{"compound": "MoRh2", "space_group": "Pnma", "method": "HSE", "electronic density of states near the Fermi level (within about 0.4 eV) [states/eV per atom]": 0.473}
{"compound": "RhNi4Cu15", "space_group": "P4/mmm", "system": "Fe substituting for Ni (site 2 of 2), 25% Fe", "method": "MGGAC", "electronic density of states near the Fermi level (within about 0.4 eV) [states/eV per atom]": 0.649, "spin polarization near the Fermi level [%]": -13.29, "net spin magnetisation per cell [μ_B]": 3.148, "highest spin moment of any atom [μ_B]": 3.136}
{"compound": "TaTi9Rh6", "space_group": "P4/mmm", "system": "middle pair", "method": "HSE", "electronic density of states near the Fermi level (within about 0.4 eV) [states/eV per atom]": 0.600}
{"compound": "Co3GaAl2", "space_group": "P4/mmm", "system": "Hg_Ga, 1 in 4", "method": "r2SCAN+rVV10", "electronic density of states near the Fermi level (within about 0.4 eV) [states/eV per atom]": 0.459}
{"compound": "Ca5Sn3H", "space_group": "Fmmm", "method": "HSE", "electronic density of states near the Fermi level (within about 0.4 eV) [states/eV per atom]": 0.394}
{"compound": "La5YP2As4", "space_group": "C2/m", "method": "GGA-PBEsol", "electronic density of states near the Fermi level (within about 0.4 eV) [states/eV per atom]": 0.175, "mixing energy relative to La3PAs2 and Y3PAs2 in the Immm structure [meV/atom]": 12.55}
{"compound": "SrAg5", "space_group": "F-43m", "system": "Na_Sr, 1 in 4", "method": "r²SCAN", "electronic density of states near the Fermi level (within about 0.4 eV) [states/eV per atom]": 0.332}
{"compound": "Hf5Ti2C3N4", "space_group": "R3m", "system": "Zr_Hf (site 5 of 5), 20% Zr", "method": "HSE", "electronic density of states near the Fermi level (within about 0.4 eV) [states/eV per atom]": 0.222}
{"compound": "Nb2W2S5Te3", "space_group": "Pm", "system": "Ta_Nb (4-fold site), 1 in 4", "method": "r2SCAN+D3(BJ)", "electronic density of states near the Fermi level (within about 0.4 eV) [states/eV per atom]": 0.375}
{"compound": "Sn3SiGe4", "space_group": "Amm2", "method": "LAK", "electronic density of states near the Fermi level (within about 0.4 eV) [states/eV per atom]": 0.050}
{"compound": "Hf3Co2Ga4", "space_group": "P3", "system": "neutral Ga-on-Hf antisite, 27-atom cell", "method": "GGA-PBEsol", "electronic density of states near the Fermi level (within about 0.4 eV) [states/eV per atom]": 0.513}
{"compound": "Ti4GeN3", "space_group": "P6_3/mmc", "method": "r²SCAN", "electronic density of states near the Fermi level (within about 0.4 eV) [states/eV per atom]": 0.455}
{"compound": "CrB-type NiB", "system": "Ge_Ni, 1 in 12", "method": "HSE", "electronic density of states near the Fermi level (within about 0.4 eV) [states/eV per atom]": 0.275}
{"compound": "V3Ag2SbS6", "space_group": "P-62m", "system": "neutral v_V, 36-atom cell", "method": "HSE", "electronic density of states near the Fermi level (within about 0.4 eV) [states/eV per atom]": 0.371}
{"compound": "YAu2Al2", "space_group": "I4/mmm", "system": "neutral O_i, 25-atom cell", "method": "GGA-PBEsol", "electronic density of states near the Fermi level (within about 0.4 eV) [states/eV per atom]": 0.458}
{"compound": "purple plague (AuAl2)", "space_group": "Fm-3m", "system": "Mg_Al, 1 in 32", "method": "r²SCAN", "remark": "doubtful", "electronic density of states near the Fermi level (within about 0.4 eV) [states/eV per atom]": 0.330}
{"compound": "ScAgGa", "space_group": "P31m", "system": "Pt_Ag (next to 3 Ga and 6 Sc), 1 in 9", "method": "HSE", "electronic density of states near the Fermi level (within about 0.4 eV) [states/eV per atom]": 0.290}
{"compound": "Mg2ZrPt3", "space_group": "P-3m1", "method": "OFR2", "electronic density of states near the Fermi level (within about 0.4 eV) [states/eV per atom]": 0.484}
{"compound": "Ta2InSe2S2", "space_group": "Cm", "method": "GGA-PBEsol", "electronic density of states near the Fermi level (within about 0.4 eV) [states/eV per atom]": 0.388}
{"compound": "Ge6Si3C", "space_group": "I-4m2", "system": "Sn_C, 1 in 5", "method": "GAM", "electronic density of states near the Fermi level (within about 0.4 eV) [states/eV per atom]": 0.039}
{"compound": "MnFePdNi", "space_group": "P3m1", "method": "WC", "remark": "doubtful", "electronic density of states near the Fermi level (within about 0.4 eV) [states/eV per atom]": 1.192, "spin polarization near the Fermi level [%]": 3.54, "highest spin moment of any atom [μ_B]": 1.399}
{"compound": "YZr11", "space_group": "P6/mmm", "system": "neutral Zr vacancy (next to 12 Zr), 36-atom cell", "method": "HSE", "electronic density of states near the Fermi level (within about 0.4 eV) [states/eV per atom]": 0.870}
{"compound": "SrAu2Al2", "space_group": "P4/nmm", "system": "neutral V_Sr, 40-atom cell", "method": "HSE", "electronic density of states near the Fermi level (within about 0.4 eV) [states/eV per atom]": 0.418}
{"compound": "Y8PSe4S3", "space_group": "R-3m", "method": "GGA-PBEsol", "electronic density of states near the Fermi level (within about 0.4 eV) [states/eV per atom]": 0.382}